First-principles data

Fe4PtNi5 (No. 12) by DFT (r2SCAN) → electronic density of states near the Fermi level (within about 0.2 eV) 0.577 states/eV per atom, spin polarisation of the electronic states near the Fermi level -54.41 %, maximum local spin moment 3.058 μB